DFT results

r2SCAN meta-GGA run on FeGa₄NiSc₂ (#38) finished: magnetisation = 0.20 T, spin polarisation at Fermi level = -26 %
r2SCAN meta-GGA run on CoFe₄ (#69) finished: magnetisation = 2.51 T, spin polarisation at Fermi level = -46 %
r2SCAN meta-GGA run on Hf3Co6P5 (Pmmn) finished: magnetisation = 0.049 T, spin polarisation at Fermi level = 20 %
r2SCAN meta-GGA run on GaMg₄Sc₅ (#123) finished: magnetisation = 0.015 T, spin polarisation at Fermi level = 0.0 %